Ag2 I1 In1 N2 in I-4m2 ((001) plane strained biaxially by +0.5%) was studied in SevenNet-0 (machine-learned potential), where its volume per atom equals 18.3 A^3/atom. Ag2 Al1 In1 O4 in P-1 (C2/m configuration) was studied in SevenNet-l3i5 (machine-learned potential), where its volume per atom equals 13.4 A^3/atom. Within PBE, In1 Li7 O4 in C2/m is found to have a volume per atom of 13.2 A^3/atom. Within SevenNet-l3i5 (machine-learned potential), La2 O6 Sc1 Ti1 in R-3 is found to have a volume per atom of 13.0 A^3/atom.